DFT results

compound	system	theory	remark	result
Si(100)-(2×1) passivated with one H per dimer atom (two per dimer)	etch step (*Si)2(*SiH)SiH + HF(g) → (*Si)(*SiH)SiHF + *SiH (HF breaking the Si-Si back bond), 1.18 nm² surface cell	transition-state theory on ωB97M-V//r2SCAN+rVV10 with a CCSD(T) cluster correction	r2SCAN+rVV10 missed its lab check on barriers	log10(rate/s⁻¹) per free site, from the gas at 1 Torr and 25 °C -25.8; log10(rate/s⁻¹) per free site, from the gas at 1 Torr and 250 °C -13.3; log10(rate/s⁻¹) per free site, from the gas at 1 Torr and 600 °C -6.5; log10 of the unimolecular rate constant in s⁻¹ at 25 °C, adsorbed state to transition state -19.2
amorphous SiO2 (4.1 OH/nm²)	etch step (*O)2SiF2 + HF(g) → (*O)SiF3 + *OH (HF breaking the Si-O back bond, with a neighbouring group of the surface as the proton's relay; once the site has reacted with 1 HF), four-coordinate silicon site, initial bond distances 1.57 and 1.58 Å to fluorine, 1.59 and 1.61 Å to oxygen, 1.45 nm² cell	transition-state theory on rev-vdW-DF2//r2SCAN+rVV10	r2SCAN+rVV10 missed its lab check on barriers; a lower path may exist; one patch of a glass that a learned potential made; one site of one small amorphous model; the surface is metastable, as it has a lower form	log10(rate/s⁻¹) per free site, from the gas at 1 Torr and 25 °C -19.7; log10(rate/s⁻¹) per free site, from the gas at 1 Torr and 250 °C -10.1; log10(rate/s⁻¹) per free site, from the gas at 1 Torr and 600 °C -4.9; log10 of the unimolecular rate constant in s⁻¹ at 25 °C, adsorbed state to transition state -19.1; log10 of the unimolecular rate constant in s⁻¹ at 250 °C, adsorbed state to transition state -5.4; log10 of the unimolecular rate constant in s⁻¹ at 600 °C, adsorbed state to transition state 1.8
hydrogen-terminated germanium (110) with one Ge-H bond per top-layer atom	etch step (*Ge)(*GeH)2GeH + HCl(g) → (*Ge)(*GeH)2GeCl + H2(g) (HCl replacing H), 1.36 nm² surface cell	transition-state theory on HSE06-D3(BJ)//r2SCAN+rVV10 with a CCSD(T) cluster correction	r2SCAN+rVV10 missed its lab check on barriers	log10(r/s⁻¹) for barrier crossing per vacant site from the gas at 1 Torr and 25 °C -22.4; log10(r/s⁻¹) for barrier crossing per vacant site from the gas at 1 Torr and 250 °C -11.3; log10(r/s⁻¹) for barrier crossing per vacant site from the gas at 1 Torr and 600 °C -5.3; common logarithm of the rate coefficient in s⁻¹ for crossing the barrier from the adsorbed state at 25 °C -15.4
otherwise H-covered 4H-SiC(0001) with bilayer steps	reaction C2H2(g) → C2H2* (addition to dangling bonds; one C atom bonds to each site) at an atom of a step's edge and a top atom bonded to it (bare C and bare Si), 2.62 nm² cell	transition-state theory on ωB97M-V//r2SCAN+rVV10	r2SCAN+rVV10 missed its lab check on barriers	log10(rate/s⁻¹) per free site from the gas at 1 Torr, 1100 °C 4.3; log10(rate/s⁻¹) per free site from the gas at 1 Torr, 1350 °C 4.1; log10(rate/s⁻¹) per free site from the gas at 1 Torr, 1600 °C 4.0; log10 of the rate coefficient in s⁻¹ for crossing the barrier out of the adsorbed state at 1100 °C 11.6; log10 of the rate coefficient in s⁻¹ for crossing the barrier out of the adsorbed state at 1350 °C 11.7; log10 of the rate coefficient in s⁻¹ for crossing the barrier out of the adsorbed state at 1600 °C 11.8
monolayer MoS2, with one top S in 16 missing	etch step HCl(g) → Cl (on 1 Mo) + H (on 2 Mo) (HCl splitting its H-Cl bond, starting over Mo and S), 1.40 nm² cell	transition-state theory on rev-vdW-DF2//r2SCAN+rVV10	not checked against measurements	log10(rate/s⁻¹) per free site, from the gas at 1 Torr and 25 °C -3.0; log10(rate/s⁻¹) per free site, from the gas at 1 Torr and 250 °C -0.4; log10(rate/s⁻¹) per free site, from the gas at 1 Torr and 600 °C 1.1; log10 of the unimolecular rate constant in s⁻¹ at 25 °C, adsorbed state to transition state 2.6; log10 of the unimolecular rate constant in s⁻¹ at 250 °C, adsorbed state to transition state 6.5
β-Si3N4(0001) slab capped with 6.0 OH/nm² and 6.0 NH/nm²	etch step (*N)2(*NH)Si(OH) + HF(g) → (*N)2SiF(OH)···*NH2 (HF adding across the Si-N back bond (to *NH)), 1.50 nm² surface cell	transition-state theory on HSE06-D3(BJ)//r2SCAN+rVV10 with a CCSD(T) cluster correction	r2SCAN+rVV10 missed its lab check on barriers; the surface is metastable, as it has a lower form	log10(r/s⁻¹) for barrier crossing per vacant site from the gas at 1 Torr and 25 °C -12.2; log10(r/s⁻¹) for barrier crossing per vacant site from the gas at 1 Torr and 250 °C -6.0; log10(r/s⁻¹) for barrier crossing per vacant site from the gas at 1 Torr and 600 °C -2.6; common logarithm of the rate coefficient in s⁻¹ for crossing the barrier from the adsorbed state at 25 °C -9.3; common logarithm of the rate coefficient in s⁻¹ for crossing the barrier from the adsorbed state at 250 °C 0.0; common logarithm of the rate coefficient in s⁻¹ for crossing the barrier from the adsorbed state at 600 °C 4.9
otherwise H-covered Si(001)-2×1	reaction NH3(g) → NH2* + H* (dissociative adsorption) at the two atoms of one dimer (bare Ge and bare Ge), 2.36 nm² cell	transition-state theory on ωB97M-V//r2SCAN+rVV10 with a CCSD(T) cluster correction	r2SCAN+rVV10 missed its lab check on barriers	log10(rate/s⁻¹) per free site from the gas at 1 Torr, 400 °C 1.4; log10(rate/s⁻¹) per free site from the gas at 1 Torr, 600 °C 1.7; log10(rate/s⁻¹) per free site from the gas at 1 Torr, 800 °C 1.9; log10(rate/s⁻¹) per free site from the gas at 1 Torr, 1000 °C 2.0; log10 of the rate coefficient in s⁻¹ for crossing the barrier out of the adsorbed state at 400 °C 3.5; log10 of the rate coefficient in s⁻¹ for crossing the barrier out of the adsorbed state at 600 °C 5.5